Calculated properties

At the r2SCAN+U level, LaCrSnO6 (space group P-31c) shows a calculated density of 5.61 g/cm3.
At the DFT-r2SCAN level, K3Sr2PtO6 (space group C2/m, monoclinic) shows an average net Bader charge per K atom of 0.81 e, an average net Bader charge per Sr atom of 1.56 e, an average net Bader charge per Pt atom of 1.67 e and an average net Bader charge per O atom of -1.21 e.
At the r2SCAN+rVV10 level, Rb2NbCl6 (space group I4/mmm, tetragonal) shows an average Bader volume per Rb atom of 27.1 Å³, an average Bader volume per Nb atom of 11.9 Å³ and an average Bader volume per Cl atom of 30.1 Å³.
At the DFT-r2SCAN level, Al2O3 (space group C2/m) shows a m_h* (∥ a) of 1.8 m_e and a hole effective mass along [010] of 5.8 m_e.
According to DFT-r2SCAN, V6W5Mo (space group Immm, orthorhombic) has an incompressibility of 254 GPa.
According to DFT-r2SCAN, SrMn2S4 (space group Fdd2) has an electric field gradient V_zz at Sr of 4.51 ×10²¹ V/m², a η_Q(Sr) of 0.78, a magnitude of C_Q(Sr) of 33.3 MHz, a highest Sr NQR frequency of 5.26 MHz, an electric field gradient V_zz at Mn of -1.90 ×10²¹ V/m² and a η_Q(Mn) of 0.92.
According to DFT-r2SCAN, RbAgBe2F6 (space group C2/c, monoclinic) has a volume of 13.5 A^3/atom.
According to DFT-r2SCAN, La2PtSi3 (space group P6/mmm) has a calculated bandgap of 0.00 eV.
According to DFT-r2SCAN, PdTi6N4 (space group Cmcm, orthorhombic) has an average Bader volume per Pd atom of 23.2 Å³, an average Bader volume per Ti atom of 9.2 Å³ and an average Bader volume per N atom of 11.7 Å³.
At the DFT-r2SCAN level, K2PbCr2O8 (space group R-3m) shows a 3d orbital population per Cr atom (occupied states) of 3.9, an occupied Cr 3d band center relative to the valence band maximum of -3.64 eV, a 2p orbital population per O atom (occupied states) of 4.7 and an occupied O 2p band center relative to the valence band maximum of -2.06 eV.
According to r2SCAN+U, Ba3V(BO3)3 (space group R-3, rhombohedral) has an electron effective mass along [001] of 3.2 m_e.
According to DFT-r2SCAN, Y3Zn3Ga2 (space group Cmcm) has a 4p orbital population per Ga atom (occupied states) of 3.0 and a band center ε_4p − E_F of occupied Ga states of -2.31 eV.
At the DFT-r2SCAN level, Nb4VMo3 (space group Pmmm, orthorhombic) shows a normalized volume derivative of the magnetic moment, (V/M)(dM/dV) of 4.54 and a bulk modulus B of 195 GPa.
At the DFT-HSE06 level, SrCaGe2N4 (space group I-4, tetragonal) shows a calculated E_g^dir of 3.88 eV and a calculated energy gap including spin-orbit interaction of 3.88 eV.
At the DFT-r2SCAN level, Sr2AlZrO6 (space group Fm-3m, cubic) shows a net magnetic moment μ of 0.10 μ_B/atom.
At the DFT-r2SCAN level, CoPt2Cu (space group Cmmm) shows a minimum Co–Pt interatomic distance of 2.65 angstrom and a minimum Pt–Cu interatomic distance of 2.65 angstrom.
According to r2SCAN+rVV10, Pd2CrSe6 (space group C2/m, monoclinic) has a density of states at the Fermi energy of 0.27 per eV per atom.
At the r2SCAN+rVV10 level, BaPdScTe3 (space group P2_1/m, monoclinic) shows a 5p orbital population per Ba atom (occupied states) of 6.0, a band center ε_5p − E_F of occupied Ba states of -13.53 eV, a 4d orbital population per Pd atom (occupied states) of 9.4, a band center ε_4d − E_F of occupied Pd states of -2.60 eV, a 3d orbital population per Sc atom (occupied states) of 1.7 and a band center ε_3d − E_F of occupied Sc states of -2.31 eV.
According to DFT-r2SCAN, Au4Sn2GeBi (space group I4/mmm, tetragonal) has a L* (CIELAB colour) of 93, a CIELAB a* of -1, a CIELAB yellow-blue coordinate b* of -2 and a CIE 1976 a,b chroma of 2.
According to DFT-r2SCAN, La11Y5O24 (space group C2) has an electron mass 21° off the [101] direction of 0.70 m_e and a conduction-band effective mass normal to that direction of 0.68 m_e.
At the DFT-r2SCAN level, Sc3Ni8Ge (space group R3m, rhombohedral) shows a real part of the dielectric function at 633 nm of -4.9 and an imaginary part of the relative permittivity at 633 nm of 23.
At the DFT-r2SCAN level, CaNi4Sb12 (space group Im-3, cubic) shows an interband ε_2 at 3 eV of 21 and an interband ε_2 at 5 eV of 6.4.
According to DFT-r2SCAN, Hf3Rh5 (space group Cmmm) has a minimum Hf–Rh interatomic distance of 2.62 angstrom.
At the DFT-r2SCAN level, PuNi4Au (space group F-43m, cubic) shows an average Bader volume per Pu atom of 17.3 Å³, an average Bader volume per Ni atom of 11.9 Å³ and an average Bader volume per Au atom of 19.0 Å³.